Relaxed structures from a DFT study of interstitial O near the interface of amorphous Al2O3 on amorphous InGaZn4O7

They can include metastable forms and reference structures, such as a clean host or a free molecule. Learned potentials proposed many of the starting structures, and made any amorphous part.

A periodic cell (Al52Ga11In11O156Zn44), relaxed in r2SCAN:
274
Lattice="11 0 0 0 11 0 0 0 25.5228" pbc="T T T"
O 2.176 0.319 0.003
Al 3.619 1.351 0.051
Zn 3.558 4.388 0.051
Zn 0.547 1.32 0.206
O 5.512 3.889 0.176
O 8.557 7.752 0.174
Al 10.677 4.574 0.351
Zn 2.248 6.962 0.378
Zn 10.513 7.904 0.443
Zn 5.083 8.638 0.384
Ga 6.647 0.502 0.508
O 7.002 9.732 0.585
In 7.558 5.816 0.668
O 3.204 8.838 0.797
Zn 8.621 2.309 1.426
O 2.988 5.595 1.448
O 6.008 7.198 1.433
O 3.951 1.88 1.706
O 10.423 1.555 1.841
O 6.874 1.371 2.116
O 7.758 3.982 2.073
O 10.847 4.469 2.143
O 0.865 7.601 2.089
In 7.745 8.451 2.124
In 5.696 3.195 2.276
Zn 4.46 6.516 2.384
Zn 1.346 5.702 2.583
O 8.696 6.602 2.568
Zn 2.355 8.891 2.637
Zn 10.731 10.893 2.808
Ga 3.047 0.949 3.047
O 9.539 9.368 2.954
O 1.677 10.676 3.04
Zn 0.341 2.776 3.165
O 4.88 4.879 3.332
Zn 10.482 7.684 3.533
In 8.952 4.819 3.64
O 3.792 7.9 3.624
O 6.949 9.572 3.663
Zn 6.328 0.601 3.825
O 2.166 2.433 3.806
O 4.417 10.97 3.785
O 5.462 2.497 4.392
O 1.952 5.459 4.443
Zn 5.239 8.973 4.436
Ga 8.658 10.015 4.604
O 10.214 3.366 4.711
In 3.433 3.849 4.669
O 10.295 0.163 4.797
Zn 5.74 5.775 4.838
O 0.933 8.367 4.837
O 9.959 6.299 5.042
Zn 2.609 7.29 5.083
Zn 1.034 10.316 5.249
O 7.67 0.439 5.341
O 7.564 5.021 5.266
Zn 4.339 0.603 5.64
O 6.371 7.401 5.575
In 0.388 4.829 5.756
O 8.944 8.642 5.796
Zn 9.461 1.59 5.889
Ga 8.146 6.865 5.917
O 2.493 0.292 6.137
O 4.66 4.67 6.098
In 6.468 3.258 6.161
O 4.994 9.775 6.204
In 10.775 7.962 6.61
O 1.873 3.601 6.656
O 3.299 7.703 6.829
Zn 6.632 10.791 6.874
O 5.436 1.472 7.024
Zn 1.558 1.677 6.976
O 8.238 2.491 7.107
Zn 5.402 8.15 7.24
Zn 2.956 9.625 7.321
O 0.612 6.178 7.423
O 0.853 9.539 7.375
O 10.753 1.513 7.56
O 8.758 6.898 7.731
Zn 4.702 5.119 7.983
O 6.276 4.037 8.203
Zn 2.393 6.789 8.229
O 6.726 9.57 8.355
Zn 4.275 1.2 8.549
Zn 9.754 2.887 8.512
Ga 2.012 3.841 8.52
O 5.606 6.754 8.547
Zn 0.117 10.855 8.573
Zn 7.05 2.341 8.728
O 2.611 2.13 8.901
Zn 7.314 5.621 8.86
Zn 10.273 5.767 8.931
O 3.867 10.323 8.931
O 3.156 5.105 9.162
In 8.316 8.51 9.157
O 8.847 4.485 9.296
O 0.426 4.019 9.392
O 9.535 10.153 9.549
O 5.741 1.409 9.89
O 2.376 7.695 9.862
Zn 5.664 10.19 10.029
O 8.583 2.064 10.059
O 10.453 7.221 10.2
O 1.157 10.964 10.227
O 7.532 7.051 10.414
Zn 5.518 7.266 10.409
Ga 8.535 0.34 10.673
In 2.825 9.586 10.664
In 2.193 1.672 10.959
Ga 8.51 3.758 11.064
Ga 1.082 7.24 11.057
O 4.745 8.832 11.246
O 7.251 10.175 11.162
Ga 5.535 2.587 11.275
O 6.694 4.028 11.274
Zn 3.476 5.08 11.269
Zn 10.739 9.893 11.29
Zn 0.433 4.385 11.35
O 3.813 3.144 11.6
Zn 8.992 6.986 11.716
O 9.673 5.051 11.781
O 3.404 0.251 11.871
O 1.7 5.743 12.044
O 4.93 6.14 11.953
O 1.184 8.809 12.014
O 9.697 0.334 12.088
O 0.73 2.626 12.092
O 9.402 8.673 12.604
O 6.333 1.632 12.797
Zn 6.476 5.35 12.772
Ga 10.225 1.835 12.945
O 8.691 2.854 12.874
Zn 4.693 7.843 12.995
Zn 7.723 9.604 12.971
Al 3.76 0.388 13.552
O 8.018 6.247 13.608
Zn 0.007 8.639 13.667
O 5.237 1.441 13.761
Zn 9.687 5.303 13.752
O 2.969 7.482 13.88
Al 1.951 6.033 14.031
Ga 7.361 2.634 14.129
Zn 4.203 3.134 14.087
O 6.322 8.321 14.074
Zn 1.419 2.79 14.186
O 2.748 4.419 14.222
O 0.205 6.752 14.209
O 6.219 4.09 14.316
O 0.012 1.303 14.442
O 2.865 1.556 14.397
O 4.144 9.882 14.4
O 10.752 3.962 14.457
O 7.244 10.582 14.602
O 1.246 9.665 14.812
Al 7.562 7.332 14.964
Al 2.803 8.825 14.989
Al 5.773 9.776 15.233
Al 0.368 0.042 15.54
O 7.868 1.903 15.744
O 9.034 7.848 15.835
Al 8.149 0.182 15.947
Al 5.884 4.79 16.029
O 4.332 5.707 16.024
O 1.753 5.966 15.963
Al 0.143 6.752 16.028
O 9.731 10.426 15.962
O 4.566 3.246 16.125
Al 10.82 3.894 16.183
Al 2.962 4.445 16.153
O 6.811 6.385 16.228
O 1.515 3.276 16.315
O 5.316 0.162 16.541
O 3.143 8.344 16.63
O 10.085 5.493 16.658
O 6.314 8.892 16.688
O 7.39 4.162 16.953
Al 9.725 8.98 16.969
O 0.895 0.552 17.06
Al 4.836 1.787 17.083
O 0.326 8.211 17.065
O 9.867 2.938 17.247
Al 3.509 6.502 17.436
Al 1.622 1.999 17.543
Al 7.984 2.552 17.507
Al 8.521 5.383 17.555
O 7.732 0.005 17.697
Al 6.405 7.465 17.795
O 3.292 1.539 17.943
O 3.071 4.737 17.947
Al 1.891 8.632 17.875
Al 6.071 10.245 17.957
O 6.168 2.342 18.182
O 5.012 6.573 18.46
O 7.755 6.606 18.586
O 2.398 7.175 18.657
O 9.47 9.428 18.674
O 2.214 10.038 18.843
O 1.095 2.931 18.952
O 8.797 1.893 19.063
Al 10.192 3.085 19.107
O 9.133 4.569 19.113
O 5.99 8.832 19.083
Al 8.932 0.135 19.223
Al 3.328 0.345 19.25
O 5.087 0.135 19.317
Al 2.498 4.18 19.494
Al 5.734 3.091 19.704
O 3.938 3.102 20.11
O 6.436 4.685 20.062
O 1.119 5.289 20.086
Al 5.178 5.926 20.093
O 0.722 8.413 20.143
Al 9.993 8.501 20.068
Al 8.161 5.626 20.166
O 10.674 0.252 20.269
Al 2.012 6.949 20.357
Al 1.177 10.147 20.427
O 9.333 6.988 20.477
Al 5.04 8.64 20.571
O 7.758 10.812 20.556
O 3.558 5.574 20.656
Al 6.101 0.337 20.842
O 2.45 0.419 20.796
O 10.509 3.031 20.953
O 3.308 8.334 20.991
O 5.911 2.061 21.137
O 5.85 7.153 21.199
Al 0.552 4.357 21.437
Al 10.737 1.429 21.671
O 9.516 9.185 21.652
O 5.301 9.985 21.663
Al 4.271 2.622 21.846
O 8.354 5.55 22.039
O 2.168 3.763 22.059
O 1.822 6.643 22.159
Al 9.023 7.296 22.2
Al 8.401 10.485 22.23
O 0.953 10.059 22.367
O 9.231 1.127 22.53
Al 3.275 5.328 22.522
Al 2.35 0.315 22.587
O 3.965 1.145 22.777
O 4.709 4.076 22.822
Al 2.97 8.069 22.763
O 1.062 1.608 22.942
O 6.838 0.317 23.014
O 10.772 4.814 22.978
O 7.625 7.939 23.013
Al 5.968 7.216 23.091
O 4.204 6.823 23.175
Al 8.943 4.579 23.35
O 10.429 7.493 23.291
O 7.543 3.374 23.405
Al 10.613 9.311 23.382
Al 5.071 10.568 23.39
O 3.256 9.847 23.502
Al 7.899 1.657 23.559
Al 0.81 6.354 23.674
Al 1.639 3.255 23.782
O 8.963 9.947 23.902
Al 6.032 4.214 24.007
O 2.271 5.088 24.105
O 5.748 8.867 24.102
O 6.53 5.877 24.218
O 1.934 7.866 24.244
Al 7.696 8.89 24.56
O 3.02 2.734 24.761
Al 2.119 9.569 25.026
O 5.047 0.415 25.093
O 0.39 3.152 25.116
O 9.065 4.725 25.136
O 0.294 9.545 25.098
O 8.026 1.476 25.286
O 0.335 6.143 25.44

A periodic cell (Al52Ga11In11O156Zn44), relaxed in r2SCAN:
274
Lattice="11 0 0 0 11 0 0 0 25.5228" pbc="T T T"
O 2.176 0.319 0.003
Al 3.619 1.351 0.051
Zn 3.558 4.388 0.051
Zn 0.547 1.32 0.207
O 5.512 3.889 0.177
O 8.557 7.752 0.175
Al 10.677 4.574 0.352
Zn 2.248 6.962 0.378
Zn 10.513 7.904 0.443
Zn 5.083 8.638 0.385
Ga 6.647 0.502 0.508
O 7.002 9.732 0.585
In 7.558 5.816 0.668
O 3.203 8.838 0.797
Zn 8.621 2.309 1.426
O 2.988 5.595 1.448
O 6.008 7.198 1.434
O 3.951 1.88 1.706
O 10.423 1.555 1.841
O 6.874 1.371 2.116
O 7.758 3.983 2.073
O 10.846 4.469 2.143
O 0.865 7.602 2.089
In 7.745 8.451 2.124
In 5.696 3.195 2.277
Zn 4.46 6.516 2.384
Zn 1.346 5.702 2.583
O 8.696 6.602 2.569
Zn 2.354 8.891 2.637
Zn 10.731 10.894 2.809
Ga 3.048 0.949 3.048
O 9.539 9.368 2.955
O 1.677 10.676 3.04
Zn 0.341 2.776 3.166
O 4.88 4.879 3.332
Zn 10.482 7.684 3.533
In 8.952 4.819 3.64
O 3.792 7.9 3.624
O 6.949 9.572 3.664
Zn 6.328 0.601 3.825
O 2.166 2.433 3.807
O 4.417 10.97 3.785
O 5.461 2.497 4.393
O 1.952 5.459 4.444
Zn 5.239 8.973 4.437
Ga 8.659 10.015 4.604
O 10.214 3.366 4.712
In 3.433 3.849 4.67
O 10.295 0.163 4.798
Zn 5.739 5.775 4.839
O 0.933 8.367 4.837
O 9.959 6.299 5.043
Zn 2.609 7.29 5.083
Zn 1.035 10.316 5.249
O 7.67 0.439 5.341
O 7.564 5.021 5.266
Zn 4.339 0.604 5.64
O 6.371 7.401 5.575
In 0.388 4.829 5.757
O 8.944 8.642 5.797
Zn 9.461 1.591 5.889
Ga 8.146 6.865 5.917
O 2.493 0.293 6.137
O 4.66 4.67 6.098
In 6.468 3.259 6.161
O 4.994 9.775 6.204
In 10.775 7.962 6.61
O 1.873 3.602 6.656
O 3.299 7.703 6.829
Zn 6.632 10.791 6.874
O 5.436 1.472 7.025
Zn 1.558 1.677 6.976
O 8.238 2.491 7.107
Zn 5.402 8.15 7.24
Zn 2.957 9.626 7.321
O 0.612 6.179 7.423
O 0.854 9.539 7.375
O 10.753 1.513 7.56
O 8.757 6.898 7.732
Zn 4.702 5.119 7.984
O 6.276 4.037 8.203
Zn 2.393 6.789 8.229
O 6.726 9.57 8.355
Zn 4.275 1.2 8.549
Zn 9.754 2.887 8.513
Ga 2.012 3.841 8.52
O 5.606 6.754 8.547
Zn 0.117 10.855 8.573
Zn 7.05 2.341 8.728
O 2.611 2.13 8.901
Zn 7.315 5.621 8.861
Zn 10.273 5.767 8.931
O 3.867 10.323 8.931
O 3.156 5.105 9.162
In 8.316 8.51 9.157
O 8.847 4.485 9.296
O 0.426 4.019 9.392
O 9.535 10.153 9.549
O 5.741 1.409 9.891
O 2.376 7.696 9.862
Zn 5.664 10.19 10.03
O 8.583 2.064 10.06
O 10.453 7.221 10.2
O 1.157 10.964 10.227
O 7.532 7.051 10.414
Zn 5.518 7.266 10.41
Ga 8.535 0.341 10.674
In 2.825 9.586 10.664
In 2.193 1.673 10.959
Ga 8.51 3.758 11.065
Ga 1.081 7.24 11.057
O 4.745 8.832 11.246
O 7.251 10.175 11.162
Ga 5.535 2.587 11.275
O 6.694 4.029 11.274
Zn 3.476 5.08 11.269
Zn 10.739 9.893 11.29
Zn 0.433 4.385 11.351
O 3.813 3.144 11.6
Zn 8.992 6.986 11.717
O 9.673 5.051 11.782
O 3.404 0.251 11.872
O 1.7 5.743 12.044
O 4.93 6.14 11.953
O 1.184 8.809 12.014
O 9.697 0.335 12.088
O 0.73 2.626 12.092
O 9.402 8.673 12.604
O 6.334 1.632 12.797
Zn 6.476 5.35 12.772
Ga 10.225 1.835 12.945
O 8.691 2.855 12.875
Zn 4.693 7.843 12.996
Zn 7.722 9.604 12.972
Al 3.76 0.388 13.552
O 8.018 6.247 13.608
Zn 0.007 8.639 13.667
O 5.237 1.441 13.76
Zn 9.687 5.303 13.752
O 2.969 7.482 13.88
Al 1.951 6.033 14.031
Ga 7.36 2.633 14.13
Zn 4.203 3.134 14.088
O 6.322 8.321 14.075
Zn 1.419 2.79 14.186
O 2.748 4.419 14.223
O 0.205 6.752 14.209
O 6.219 4.09 14.316
O 0.013 1.303 14.442
O 2.865 1.556 14.398
O 4.144 9.882 14.401
O 10.752 3.962 14.457
O 7.244 10.582 14.603
O 1.246 9.665 14.812
Al 7.562 7.332 14.964
Al 2.803 8.825 14.989
Al 5.773 9.776 15.234
Al 0.368 0.043 15.541
O 7.868 1.903 15.744
O 9.034 7.848 15.835
Al 8.149 0.182 15.948
Al 5.884 4.79 16.029
O 4.332 5.707 16.025
O 1.753 5.967 15.964
Al 0.143 6.752 16.029
O 9.731 10.426 15.962
O 4.566 3.247 16.126
Al 10.82 3.894 16.183
Al 2.962 4.445 16.153
O 6.811 6.385 16.228
O 1.515 3.276 16.315
O 5.316 0.162 16.541
O 3.143 8.344 16.63
O 10.084 5.493 16.659
O 6.314 8.892 16.689
O 7.39 4.162 16.953
Al 9.725 8.98 16.969
O 0.895 0.552 17.06
Al 4.836 1.787 17.083
O 0.325 8.211 17.065
O 9.867 2.938 17.247
Al 3.509 6.502 17.436
Al 1.622 1.999 17.543
Al 7.984 2.552 17.507
Al 8.521 5.383 17.555
O 7.732 0.005 17.697
Al 6.405 7.465 17.796
O 3.292 1.539 17.944
O 3.071 4.737 17.947
Al 1.891 8.632 17.875
Al 6.071 10.245 17.957
O 6.168 2.342 18.182
O 5.012 6.573 18.46
O 7.755 6.606 18.586
O 2.398 7.175 18.657
O 9.47 9.428 18.674
O 2.214 10.038 18.843
O 1.095 2.931 18.952
O 8.797 1.893 19.063
Al 10.192 3.085 19.108
O 9.133 4.569 19.113
O 5.99 8.832 19.084
Al 8.932 0.135 19.224
Al 3.327 0.345 19.25
O 5.087 0.135 19.317
Al 2.498 4.18 19.494
Al 5.734 3.091 19.705
O 3.938 3.102 20.111
O 6.436 4.685 20.062
O 1.119 5.289 20.086
Al 5.178 5.926 20.093
O 0.722 8.413 20.144
Al 9.993 8.501 20.068
Al 8.161 5.626 20.167
O 10.674 0.252 20.269
Al 2.012 6.949 20.358
Al 1.177 10.147 20.427
O 9.333 6.988 20.477
Al 5.04 8.64 20.571
O 7.758 10.812 20.556
O 3.558 5.574 20.657
Al 6.101 0.337 20.842
O 2.45 0.419 20.797
O 10.508 3.031 20.953
O 3.308 8.334 20.991
O 5.911 2.061 21.137
O 5.85 7.153 21.2
Al 0.552 4.357 21.438
Al 10.737 1.429 21.672
O 9.516 9.185 21.652
O 5.301 9.985 21.663
Al 4.271 2.623 21.847
O 8.354 5.55 22.04
O 2.168 3.763 22.059
O 1.822 6.643 22.159
Al 9.023 7.296 22.2
Al 8.401 10.485 22.231
O 0.953 10.059 22.367
O 9.231 1.127 22.531
Al 3.275 5.328 22.523
Al 2.35 0.315 22.587
O 3.964 1.145 22.777
O 4.709 4.076 22.822
Al 2.97 8.07 22.763
O 1.062 1.608 22.943
O 6.838 0.317 23.014
O 10.772 4.814 22.979
O 7.625 7.939 23.014
Al 5.968 7.216 23.092
O 4.204 6.823 23.176
O 10.429 7.493 23.291
O 7.543 3.374 23.406
Al 8.943 4.579 23.35
Al 10.613 9.311 23.383
Al 5.071 10.568 23.39
O 3.256 9.847 23.502
Al 7.899 1.657 23.559
Al 0.81 6.355 23.674
Al 1.639 3.255 23.782
O 8.963 9.947 23.903
Al 6.032 4.214 24.008
O 2.271 5.088 24.105
O 5.748 8.867 24.103
O 6.53 5.877 24.218
O 1.934 7.866 24.244
Al 7.696 8.891 24.56
O 3.02 2.734 24.762
Al 2.119 9.569 25.027
O 5.047 0.415 25.093
O 0.39 3.152 25.116
O 9.065 4.725 25.136
O 0.294 9.545 25.099
O 8.026 1.476 25.286
O 0.335 6.143 25.441

A periodic cell (Al52Ga11In11O156Zn44, charge +1, net moment 1 μB), relaxed in r2SCAN:
274
Lattice="11 0 0 0 11 0 0 0 25.5228" pbc="T T T"
O 2.173 0.312 0.001
Al 3.614 1.344 0.043
Zn 3.562 4.383 0.04
Zn 0.548 1.325 0.169
O 5.508 3.88 0.161
O 8.556 7.748 0.17
Al 10.672 4.575 0.342
Zn 2.267 6.936 0.329
Zn 10.515 7.899 0.425
Zn 5.088 8.634 0.371
Ga 6.644 0.496 0.505
O 7.002 9.726 0.571
In 7.555 5.819 0.651
O 3.204 8.825 0.774
Zn 8.611 2.311 1.401
O 2.984 5.594 1.435
O 6.007 7.199 1.432
O 3.952 1.862 1.704
O 10.421 1.564 1.811
O 7.757 3.991 2.047
O 6.871 1.365 2.112
O 10.839 4.467 2.139
O 0.862 7.601 2.094
In 7.741 8.454 2.112
In 5.703 3.195 2.249
Zn 4.45 6.523 2.369
Zn 1.343 5.7 2.561
O 8.694 6.61 2.578
Zn 2.357 8.885 2.589
Zn 10.687 10.895 2.737
O 9.536 9.362 2.948
Ga 3.052 0.951 3.046
O 1.663 10.675 3.02
Zn 0.327 2.767 3.157
O 4.851 4.87 3.293
Zn 10.465 7.669 3.504
In 8.948 4.809 3.618
O 3.79 7.918 3.611
O 6.953 9.61 3.637
O 2.15 2.413 3.818
Zn 6.293 0.647 3.851
O 4.383 10.984 3.857
O 5.501 2.529 4.357
O 1.941 5.457 4.436
Zn 5.273 8.963 4.403
In 3.43 3.836 4.642
Ga 8.647 10.031 4.587
O 10.197 3.36 4.705
O 10.282 0.182 4.761
Zn 5.754 5.716 4.78
O 0.916 8.399 4.852
O 9.949 6.319 5.035
Zn 2.586 7.297 5.037
Zn 1.051 10.356 5.043
O 7.681 0.47 5.337
O 7.572 4.999 5.26
O 6.349 7.36 5.5
Zn 4.253 0.437 5.749
In 0.373 4.819 5.738
O 8.894 8.661 5.809
Zn 9.431 1.585 5.896
Ga 8.128 6.859 5.867
O 4.64 4.668 6.076
O 2.38 0.178 6.196
In 6.449 3.232 6.155
O 5.144 9.729 6.208
In 10.746 7.961 6.572
O 1.815 3.556 6.658
O 3.225 7.738 6.807
Zn 6.68 10.813 6.882
O 5.375 1.458 7.005
Zn 1.493 1.634 7
O 8.206 2.48 7.147
Zn 5.258 8.047 7.114
O 0.565 6.158 7.409
Zn 2.681 9.565 7.44
O 10.689 1.469 7.611
O 8.724 6.869 7.702
O 0.699 9.406 7.651
Zn 4.68 5.114 7.961
O 6.253 4.048 8.186
Zn 2.323 6.771 8.196
Zn 4.219 1.281 8.541
Zn 9.718 2.908 8.52
Ga 1.963 3.832 8.512
O 5.613 6.777 8.493
O 6.889 9.777 8.489
Zn 0.02 10.862 8.685
Zn 7.008 2.359 8.765
Zn 7.305 5.634 8.798
O 2.525 2.116 8.909
Zn 10.255 5.741 8.936
O 3.755 10.374 8.868
O 3.118 5.119 9.104
In 8.395 8.486 9.072
O 8.788 4.501 9.344
O 0.387 4.026 9.409
O 2.374 7.737 9.802
O 9.478 10.134 9.814
Zn 5.518 10.191 9.813
O 5.688 1.443 9.894
O 8.601 2.085 10.082
O 10.432 7.175 10.233
O 1.086 0.009 10.337
O 7.552 7.127 10.401
Zn 5.542 7.287 10.364
In 2.811 9.633 10.669
Ga 8.631 0.453 10.821
In 2.145 1.721 11.008
Ga 1.1 7.257 11.005
Ga 8.422 3.741 11.104
O 4.739 8.867 11.137
Zn 3.479 5.137 11.192
O 6.599 3.94 11.339
O 6.942 10.624 11.259
Ga 5.409 2.506 11.367
Zn 0.41 4.411 11.377
O 3.705 3.213 11.508
Zn 10.794 9.937 11.46
Zn 8.976 6.981 11.744
O 3.505 0.329 11.786
O 9.615 4.972 11.854
O 4.942 6.181 11.912
O 1.716 5.775 12.021
O 1.296 8.8 12.006
O 7.151 9.537 12.004
O 0.656 2.652 12.145
O 9.597 0.312 12.373
O 9.686 8.58 12.688
O 8.435 2.642 12.843
Zn 6.457 5.351 12.769
Zn 4.771 7.911 12.935
O 5.666 1.626 13.099
Ga 10.156 2.04 13.197
Al 4.146 0.535 13.392
Zn 8.553 9.847 13.472
O 8.007 6.279 13.586
Zn 0.307 8.487 13.711
Zn 9.675 5.314 13.811
O 3.023 7.548 13.872
Zn 4.325 3.269 14.047
Al 2.064 6.063 14.031
Ga 7.112 2.458 14.108
O 3.208 1.673 14.245
Zn 1.582 2.677 14.16
O 2.733 4.418 14.227
O 6.193 4.099 14.321
O 0.277 6.594 14.263
O 6.192 8.21 14.25
O 4.268 10.006 14.321
O 0.24 1.203 14.363
O 10.454 3.689 14.403
O 7.284 10.567 14.658
O 1.331 9.649 14.866
Al 7.534 7.306 14.985
Al 2.943 8.925 14.964
Al 5.82 9.701 15.259
Al 0.403 -0.001 15.558
O 7.796 1.894 15.744
O 9.016 7.875 15.794
O 9.727 10.431 15.923
Al 8.134 0.206 16.037
O 4.385 5.681 16.014
O 1.895 6.013 16.023
O 4.596 3.224 16.131
Al 10.727 3.753 16.123
Al 5.915 4.759 16.069
Al 0.251 6.666 16.093
O 1.479 3.26 16.243
Al 2.993 4.417 16.156
O 6.916 6.325 16.294
O 5.362 0.152 16.545
O 10.093 5.415 16.571
O 3.236 8.415 16.61
O 6.417 8.905 16.747
Al 9.738 8.959 16.948
O 7.391 4.117 16.984
O 0.346 8.185 17.043
O 0.893 0.55 17.067
Al 4.843 1.768 17.099
O 9.844 2.818 17.248
Al 3.521 6.483 17.404
Al 1.613 2.008 17.536
Al 8.48 5.41 17.5
Al 7.955 2.519 17.56
O 7.75 0.058 17.758
Al 6.428 7.48 17.849
Al 1.943 8.652 17.831
O 3.283 1.531 17.923
O 3.095 4.702 17.937
Al 6.089 10.254 17.998
O 6.155 2.325 18.207
O 5.027 6.561 18.443
O 7.784 6.622 18.611
O 2.418 7.185 18.619
O 9.485 9.429 18.651
O 2.22 10.043 18.832
O 1.088 2.947 18.925
O 8.777 1.917 19.138
Al 10.189 3.085 19.109
O 9.16 4.582 19.053
O 5.978 8.833 19.107
O 5.087 0.144 19.326
Al 8.957 0.151 19.267
Al 3.327 0.353 19.253
Al 2.513 4.183 19.496
Al 5.735 3.087 19.724
O 6.451 4.68 20.05
Al 10 8.489 20.05
O 3.934 3.085 20.111
O 1.131 5.295 20.062
Al 8.2 5.612 20.149
Al 5.191 5.921 20.085
O 0.729 8.412 20.13
O 10.672 0.258 20.262
Al 2.014 6.959 20.33
Al 1.179 10.143 20.419
O 9.383 6.962 20.476
O 3.566 5.567 20.637
Al 5.026 8.637 20.585
O 7.751 10.796 20.558
O 2.441 0.423 20.791
Al 6.102 0.338 20.869
O 10.522 3.044 20.948
O 3.295 8.333 20.979
O 5.907 2.063 21.156
O 5.842 7.15 21.198
Al 0.56 4.378 21.425
O 9.513 9.177 21.632
Al 10.736 1.439 21.67
O 5.282 9.985 21.666
Al 4.261 2.62 21.852
O 2.17 3.767 22.049
O 8.354 5.544 22.023
O 1.819 6.635 22.14
Al 9.026 7.293 22.187
Al 8.401 10.475 22.226
O 0.947 10.059 22.358
O 9.227 1.123 22.519
Al 3.276 5.332 22.51
Al 2.344 0.314 22.583
O 3.954 1.143 22.782
O 4.704 4.078 22.816
Al 2.959 8.067 22.75
O 1.058 1.609 22.942
O 6.832 0.313 22.999
O 10.774 4.822 22.967
O 7.627 7.932 23.003
Al 5.965 7.214 23.084
O 4.197 6.827 23.168
Al 8.944 4.578 23.337
O 10.423 7.494 23.289
O 7.544 3.374 23.395
Al 10.614 9.308 23.376
Al 5.062 10.561 23.391
Al 7.892 1.655 23.544
O 3.249 9.842 23.495
Al 0.802 6.353 23.658
Al 1.637 3.262 23.773
O 8.963 9.941 23.892
Al 6.033 4.212 23.994
O 2.273 5.092 24.098
O 5.749 8.862 24.092
O 6.524 5.876 24.211
O 1.919 7.867 24.224
Al 7.697 8.884 24.548
O 3.009 2.731 24.763
Al 2.114 9.566 25.013
O 5.042 0.405 25.091
O 0.384 3.159 25.101
O 9.064 4.731 25.123
O 0.29 9.545 25.095
O 8.017 1.47 25.271
O 0.338 6.142 25.435
